First-principles data

Crystal & Symmetry & Case & Functional & Result \\
\hline
Ba$_2$InO$_3$F & P4/nmm, tetragonal & - & hybrid DFT (HSE06) & cell parameter a 4.174 angstrom; c-axis length 13.94 angstrom; mass density 6.241 g/cm^3; nearest-neighbor distance averaged over all atoms 2.339 angstrom \\
Rb$_2$CuNiCl$_6$ & P$\bar{3}$m1, trigonal & (0001) biaxial strain, ε = +1% & MACE-MPA-0 (machine-learned potential) & strain energy 0.645 meV/atom; ⟨σ$_∥$⟩ (tension positive) 0.380 GPa \\